Calculated properties

At the GGA-PBEsol level, the band of the C-C stretch of CH bonded to two C and Ru (the higher in wavenumber of 2 such; 2 modes per cell) at the reacting site after the step RuCp2 → Ru(C5H5)* + C5H5* on clean (111) surface of rhodium (1.0 nm² cell) (remark: the product may have lower forms) shows an avg. bond length (stretching bonds) of 1.430 angstrom.

At the RPBE on rescaled r2SCAN geometries level, a N interstitial in VSi2 (#180) (most stable site, N next to 2 Si and 3 V, N taken from N2 gas) (remark: not checked against measurements) shows an energy of solution ΔE_sol (ZPE not included) of 2.11 eV and an energy of solution corrected for zero-point vibrations using r2SCAN frequencies of 2.15 eV.

At the r2SCAN on HSE06 geometries level, Sc on Si's site next to Ti on Si's site in 4H-SiC (P63mc) (4H polytype, charge 0, spin 1/2, on the quasi-cubic site of Si and the quasi-cubic site of Si, about C1 symmetry, nucleus: Si with 4 C at 1.86 to 1.88 Å, 1.86 Å from the atom with the most spin, mean of 2 alike) shows a Voronoi atomic spin population ρ of 0.000 electrons.

According to r2SCAN+rVV10, initially bare Si-Co-Si-trilayer-terminated CoSi2(111) after adsorption of 12.8 Cl per nm² (1.10 nm² cell) (remark: a rebuilt layer, which a real surface needn't reach) has a Q_Bader (mean, before modification) of surface Co that ends up bonded to 1 added Cl of -1.02 e, a mean net atomic charge (Bader) after modification, surface Co with 1 added Cl neighbours of -0.50 e, a pre-modification average Co–Si back-bond distance (bonds that remain unbroken) at surface Co sites that bind 1 added Cl of 2.290 angstrom and a ⟨d(Co–Si)⟩ of the intact back bonds after modification for surface Co bonded to 1 of the added Cl atoms of 2.331 angstrom.

At the r2SCAN+rVV10 level, the band of the Hf-O stretch of OH bonded to Hf (one mode per cell) at the reacting site after the step Hf-O-H* + Hf(NMe2)4 → Hf-O-Hf(NMe2)3* + HNMe2 (earlier: HfCl4 binds at O-H and loses Cl as HCl, then H2O replaces the grafted group's Cl with OH, releasing HCl (three times)) on α-cristobalite SiO2(101) slab bearing 4.9 single silanols (≡Si-OH) per square nanometer of surface (1.6 nm² cell) (remark: the product may have lower forms) shows an avg. bond length (stretching bonds) of 1.981 angstrom and a bond-parallel Cartesian force constant k_∥ between the two bonded atoms of 18.4 eV/Å².

According to optB88-vdW//rev-vdW-DF2, the elementary step cyclo[CCH2CH2CHCHCHCH2CH]* + O* -> cyclo[CCH2CH2CCHCH2CHCH]* + OH* on the Ir(100) surface (remark: not checked against measurements) has a ΔE_r (each adsorbed species calculated separately) of -0.17 eV.

At the RPBE level, VN (Fm-3m) (in shear on (111) along [11-2], other stresses relaxed) (remark: in r2SCAN the structure is unstable, or nearly so, even before it's strained) shows a shear component of the Cauchy stress at an imposed shear strain of 42% of 41.0 GPa, a shear component of the Cauchy stress at an imposed shear strain of 45.5% of 41.9 GPa, a shear component of the Cauchy stress at an imposed shear strain of 49% of 42.4 GPa, a shear component of the Cauchy stress at an imposed shear strain of 52.5% of 42.1 GPa and a shear component of the Cauchy stress at an imposed shear strain of 56% of 41.5 GPa.

According to optB88-vdW on rev-vdW-DF2 geometries, an ordered monolayer of the sulfonic acid C10H5F17O3S (R-SO3H → RSO3* + H*, R = 1H,1H,2H,2H-perfluorodecyl, H* on a surface anion) on bare rutile GeO2(110) (2.8 molecules per nm², 1 per cell) (remark: not checked against measurements; sensitive to the slab's thickness) has a reaction energy per molecule relative to the uncoated surface and gas-phase molecules (negative = favorable) of -3.57 eV.

At the r2SCAN+rVV10 level, the etch step Br(g) → Br (on the site's own Ge), with none of the surface's bonds parted (the first reaction of Br• near the Ge-Ge dimer bond of (*Ge)2(*GeCl)GeCl) on Ge(100)(2×1)-Cl, one Cl atop each dimer atom (1.28 nm² cell) (remark: without the halogen atom's spin-orbit coupling) shows a ZPE correction to the adsorption energy before reaction of 0.01 eV.

At the rev-vdW-DF2 level, Ru(chd)(CO)3 adsorbed on Ru(10-15) precovered with 5.9 NH per nm² (1.69 nm² cell, chd: 1,3-cyclohexadiene) (remark: this method missed its lab check on clean surfaces; the layer rearranges into a higher form than its reference, and a lower one may exist; an adsorbed state may be short-lived; the search may have missed a lower arrangement of the layer) shows an adsorption energy, with more negative values meaning stronger binding of -2.73 eV.

According to r²SCAN, an O atom (bonded to 3 Ga; 3.12 Å from the defect) at an O vacancy holding two H (charge 0; as two H on metals; the missing O was bonded to 2 Ga and 2 Zn; nearest metals Ga at 2.2 Å, Ga at 2.4 Å, Zn at 2.5 Å, Zn at 2.6 Å and Ga at 3.6 Å) in a-Ga-Zn-O (cation ratio Ga:Zn = 2:1) (remark: not checked against measurements; a learned potential made the glass; with the core hole its sign may differ) has an initial-state O 1s core-level shift (CLS) from the mean O binding energy in the defect-free film of 0.26 eV and an initial-state O 1s core-level shift (CLS) from the same atom's binding energy in the pristine structure of -0.15 eV.

At the rev-vdW-DF2 level, the reaction CH2CC* → CHCC* + H* on Al/Ru-terminated RuAl(110) (remark: not checked against measurements) shows a ΔE_r (each adsorbed species calculated separately) of -0.17 eV.

At the ωB97X-D3(BJ) (ωB97X-V for some structures) level, the gas-phase reaction WCl6 + H2O2 → W(OOH)Cl5 + HCl shows an activation entropy at 298 K and 1 bar relative to the separated reactants on the singlet surface of -151.3 J/(mol K) and a zero-point energy correction to the activation enthalpy from separated reactants (singlet pathway) of -8.3 kJ mol⁻¹.

At the PBEsol (partly with r2SCAN force constants) + T-matrix and Boltzmann transport level, a Ga atom occupying a Zn lattice site in ZnTe (charge +1, no free-carrier scattering, 1e20 defects/cm³) (remark: the same calculation in r2SCAN missed its lab check on dopants that give free carriers; the defect's scattering is probably a little low) shows a κ_L (300 K, boundary MFP 20 nm) of 2.79 W m⁻¹ K⁻¹, a κ_L (300 K, boundary MFP 100 nm) of 6.04 W m⁻¹ K⁻¹ and a κ_L (300 K, boundary MFP 1000 nm) of 12.8 W m⁻¹ K⁻¹.

At the B3LYP-D4/C-PCM level, the first transition state in the aqueous oxidation of the Si-Ge bond of Si(GeH3)2(OH)-GeH3 (a cluster model of SiGe) by H2O2 with HCl (3 further explicit waters, etchant at 1 mol/L, its parts already together, multistep oxidation; at this point: Si-O forms and H transfer) shows a length of the Si–Ge bond to the leaving group of 2.395 angstrom, a modulus of the imaginary frequency ω_i of 363 1/cm, a Si-O distance (forming bond) of 1.927 angstrom and an angle θ between the incipient bond and the bond to the leaving group (LG) of 95 deg.

At the r2SCAN+rVV10 level, an AbC CbA-derived PtSSe/HfS2 bilayer with the upper PtSSe layer translated by 5/6 of the long diagonal, Se-Pt-S from the bottom (sites lettered from the bottom, anions in capitals, strained to a common lattice, AbC AcB is at 1/3) (remark: not checked against measurements) shows an energy difference relative to the AbC AcB stacking configuration of 49.77 meV per unit cell, a d_int (distance between the layers' facing atomic planes) of 3.469 angstrom and an electrostatic potential jump from the vacuum below to the vacuum above of -668.8 mV.

According to PBEsol ΔSCF on r2SCAN+rVV10 geometries, an O atom (bonded to 2 O, and to Ti of the surface) of intact adsorbed O3 on TiN(111) with a complete NH monolayer at the would-be N positions (coverage 1.08 per nm²) (remark: not checked against measurements; an idealized termination; at best metastable, as a reacted form is lower; a bond of the surface opens) has a core-level O 1s binding-energy shift (relative to O bonded to 2 O in gaseous O3, after adding the adsorbate-free surface's work function) of -10.59 eV.

At the PBEsol ΔSCF on HSE06 geometries level, a Ga atom (bonded to 1 H at 1.55 Å and 3 N at 1.98 to 1.99 Å; bonded to the added H; 0.7 Å into the Al0.25Ga0.75N from the interface at the metal face (0001) of Al0.25Ga0.75N) at interstitial H (charge -1; 0.9 Å into the amorphous Si3N4 from the interface at the metal face (0001) of Al0.25Ga0.75N) in a stack of Al0.25Ga0.75N capped with Si3N4 on its polar surfaces (remark: atoms' shifts narrowly missed their lab check; one small model of the interface; a bond of the stack has broken) shows a ΔBE (Ga 2p, same atom, with defect minus without) of -0.66 eV, a Ga 2p core-level shift in the initial-state approximation, with respect to the same atom in the absence of the defect of -0.66 eV and a final-state (screening) contribution to the Ga 2p binding energy shift relative to the same atom in the defect-free structure of 0.00 eV.

According to r²SCAN, the 14 non-hydroxyl O atoms (those within 4 Å of the defect) at interstitial H (charge +1; as a hydroxyl; nearest metals Ga at 2.3 Å, In at 2.7 Å, Ga at 3.1 Å, In at 3.3 Å and Ga at 3.3 Å) in a-In-Ga-O (cation ratio In:Ga = 1:2) (remark: not checked against measurements; a learned potential made the glass; without the cell's charged background, about 0.2 eV higher per unit of positive charge) has an initial-state ⟨E_B(defect) − E_B(no defect)⟩ for the O 1s level of the same atoms of 0.14 eV.

At the r2SCAN+rVV10 on r2SCAN geometries level, interstitially incorporated Ir in amorphous TiSi2O6 (mean over cells' lowest sites) (remark: not checked against measurements; a learned potential made the glass) shows a (2+/3+) CTL above the VBM of 0.79 eV, a (1+/2+) CTL above the VBM of 1.42 eV, a (0/1+) CTL above the VBM of 2.26 eV and a (1-/0) CTL above the VBM of 3.01 eV.

According to HISS, substitutional hafnium (Hf_In) near the interface in an amorphous HfO2-on-In3GaZn2O8 stack, both layers amorphous (1.5 Å into the amorphous In3GaZn2O8 from interface 1, at a site bonded to 5 O) (remark: one site in one model; shallow levels aren't counted) has an only stable charge state within the gap of amorphous In3GaZn2O8 of 1 e.

According to r2SCAN ΔSCF, an O atom (neighbours Ga at 1.82 Å (which has 4 O), Ga at 1.88 Å (4 O), In at 2.22 Å (6 O); 1.54 Å from the defect) at an O vacancy with one H 4.4 Å away (charge +1; as H on metal; the missing O was bonded to 2 Ga and 1 Zn; the metals nearest to the vacant site are Ga at 1.8 Å, Ga at 2.0 Å, Zn at 2.7 Å, Zn at 2.9 Å and Zn at 3.2 Å) in amorphous InGaZnO4 (cooled at 3 K/ps) (remark: not checked against measurements; a learned potential made the glass; without the cell's charged background, about 0.2 eV higher per unit of positive charge) has an O 1s core-level shift (CLS) from the mean O binding energy in the pristine film of 0.60 eV.

At the CCSD(T)//ωB97X-D3(BJ) level, the gas-phase dissociative ionization e⁻ + Htriaz → (CH3)2CHNHNNC(CH3)2⁺ + H + 2 e⁻ (parent molecule: 1,3-diisopropyltriazene) shows a thermochemical onset at 0 K of 9.38 eV.

According to transition-state theory on HSE06-D3(BJ)//r2SCAN+rVV10 with a ωB97M-V cluster correction, the reaction N-H* + Al(NMe2)3 → N-Al(NMe2)2* + HNMe2 (first ligand exchange) on β-Si3N4(0001) terminated with 6.0 NH2 and 6.0 NH groups per nm² (1.50 nm² cell) (remark: r2SCAN+rVV10 missed its lab check on barriers; the products lie above the transition state) has a base-10 log of the elementary-step rate constant, in s⁻¹, from the adsorbed initial state at 100 °C of 3.6, a base-10 log of the elementary-step rate constant, in s⁻¹, from the adsorbed initial state at 200 °C of 5.4, a base-10 log of the elementary-step rate constant, in s⁻¹, from the adsorbed initial state at 300 °C of 6.6 and a base-10 log of the elementary-step rate constant, in s⁻¹, from the adsorbed initial state at 400 °C of 7.5.